DFT results

Compound & Case & Theory & Remark & Isotropic hyperfine coupling constant A_iso of the 73Ge nucleus with the most spin density, charge state 0 [MHz] \\
\hline
Ge dangling bond with two Ge and one Si back-bond near the SiO₂/Si₀.₂₅Ge₀.₇₅(001) interface, the Si₀.₂₅Ge₀.₇₅ relaxed & d_int = 0.5 Å (in Si₀.₂₅Ge₀.₇₅, from interface #2) & HSE06 & one site in one model; this method missed its lab check & -166.3 \\
interstitial H near the interface of Si₀.₇₅Ge₀.₂₅ on Si(001) with the Si₀.₇₅Ge₀.₂₅ coherently strained & 1.3 Å inside the Si₀.₇₅Ge₀.₂₅ from interface no. 1, bonded to 2 Si for the +1 charge state, to 1 Si for the -1 charge state & HSE06 & one site in one model; this method missed its lab check & -37.6 \\
interstitial H at the interface between SiO₂ and Si₀.₅Ge₀.₅(001) strained to the Si lattice & 8.4 Å into Si₀.₅Ge₀.₅ from interface 1, bonded to 1 Ge + 1 Si at charge +1 and to 1 Si at charge -1 & HSE06 & one site in one model; this method missed its lab check & -76.4 \\
interstitial H near the interface of pseudomorphic Si0.5Ge0.5 on Si(001) & 7.4 Å into the Si0.5Ge0.5 from interface 1, bonded to 1 Ge + 1 Si at charge +1, bonded to 1 Si at charge -1 & HSE06 & one site in one model; this method missed its lab check & -86.6 \\
interstitial H near the interface of SiO2 on Si0.75Ge0.25(110) strained to Si & 8.5 Å into the Si0.75Ge0.25 from interface 2, bonded to 2 Si at charge +1, bonded to 1 Si at charge -1 & HSE06 & one site in one model; this method missed its lab check & -86.7 \\